First-principles data

| formula | case | functional | remark | result |
|---|---|---|---|---|
| unmodified aluminum (111) | ordered monolayer of the carboxylic acid C9H18O2 (R-COOH → RCOO* + ½ H2, R = octyl), 3.63 molecules per nm², 1 per cell | rev-vdW-DF2 | - | number of gauche bonds in the tails 0 per cell; mean number of bonds to the surface 2 per molecule; mean bond length from the molecule's O to the surface's Al 1.92 Å |
| pristine MgO(100) | ordered monolayer of the sulfonic acid C4H10O3S (R-SO3H → RSO3* + H*, R = butyl, H* on a surface anion), 3.79 molecules per nm², 1 per cell | rev-vdW-DF2 | - | number of gauche bonds in the tails 0 per cell; mean number of bonds to the surface 2 per molecule; mean bond length from the molecule's O to the surface's Mg 2.06 Å |
| unmodified tungsten (110) | ordered monolayer of the phosphonic acid C11H26NO3P (R-PO(OH)2 → RPO3H* + ½ H2, R = 11-aminoundecyl), 4.72 molecules per nm², 1 per cell | rev-vdW-DF2 | - | number of gauche bonds in the tails 0 per cell; mean number of bonds to the surface 3 per molecule; mean bond length from the molecule's O to the surface's W 2.27 Å |
| pristine TiC(100) | ordered monolayer of the thiol C4H10S (R-SH → RS* + ½ H2, R = butyl), 5.36 molecules per nm², 1 per cell | rev-vdW-DF2 | - | number of gauche bonds in the tails 0 per cell; mean number of bonds to the surface 3 per molecule; bond length from the molecule's S to the surface's C 1.83 Å; mean bond length from the molecule's S to the surface's Ti 2.54 Å |
| unmodified rhenium (0001) | ordered monolayer of the carboxylic acid C11H5F17O2 (R-COOH → RCOO* + ½ H2, R = 1H,1H,2H,2H-perfluorodecyl), 3.05 molecules per nm², 1 per cell | rev-vdW-DF2 | - | number of gauche bonds in the tails 0 per cell; mean number of bonds to the surface 2 per molecule; mean bond length from the molecule's O to the surface's Re 2.13 Å |
| pristine GaN(10-10) | ordered monolayer of the alcohol C8H18O (R-OH → RO* + H*, R = octyl, H* on a surface anion), 2.43 molecules per nm², 2 per cell | rev-vdW-DF2 | - | number of gauche bonds in the tails 0 per cell; mean number of bonds to the surface 1 per molecule; mean bond length from the molecule's O to the surface's Ga 1.83 Å |
| bare monoclinic ZrO2(-111) | ordered monolayer of the thiol C6H5F9S (R-SH → RS* + H*, R = 1H,1H,2H,2H-perfluorohexyl, H* on a surface anion), 2.25 molecules per nm², 1 per cell | rev-vdW-DF2 | - | number of gauche bonds in the tails 0 per cell; mean number of bonds to the surface 2 per molecule; mean bond length from the molecule's S to the surface's Zr 2.75 Å |
| unmodified rhodium (111) | ordered monolayer of the phosphonic acid C11H26NO3P (R-PO(OH)2 → RPO3H* + ½ H2, R = 11-aminoundecyl), 3.22 molecules per nm², 1 per cell | rev-vdW-DF2 | - | number of gauche bonds in the tails 0 per cell; mean number of bonds to the surface 2 per molecule; mean bond length from the molecule's O to the surface's Rh 2.12 Å |
| bare Cu(100) | ordered monolayer of the thiol C11H25NS (R-SH → RS* + ½ H2, R = 11-aminoundecyl), 3.94 molecules per nm², 1 per cell | rev-vdW-DF2 | without the metal adatoms that real thiolates bind | number of gauche bonds in the tails 0 per cell; mean number of bonds to the surface 4 per molecule; mean bond length from the molecule's S to the surface's Cu 2.35 Å |
| unpassivated (10-10) face of wurtzite ZnO | ordered monolayer of the amine C8H19N (R-NH2 → RNH2*, R = octyl), 2.98 molecules per nm², 1 per cell | rev-vdW-DF2 | - | number of gauche bonds in the tails 0 per cell; mean number of bonds to the surface 1 per molecule; bond length from the molecule's N to the surface's Zn 2.06 Å |
| unmodified platinum (111) | ordered monolayer of the phosphonic acid C11H25O3P (R-PO(OH)2 → RPO3H* + ½ H2, R = undecyl), 5 molecules per nm², 1 per cell | rev-vdW-DF2 | includes a rearrangement of the surface | number of gauche bonds in the tails 0 per cell; mean number of bonds to the surface 2 per molecule; mean bond length from the molecule's O to the surface's Pt 2.17 Å |
| unmodified titanium (0001) | ordered monolayer of the carboxylic acid C9H18O2 (R-COOH → RCOO* + ½ H2, R = octyl), 4.49 molecules per nm², 1 per cell | rev-vdW-DF2 | r2SCAN+rVV10's magnetism here may be an artefact; a carboxylate has bent over, and binds through its carbon too; without spin, though the layer may be magnetic | number of gauche bonds in the tails 0 per cell; mean number of bonds to the surface 9 per molecule; mean bond length from the molecule's O to the surface's Ti 2.13 Å; mean bond length from the molecule's C to the surface's Ti 2.39 Å |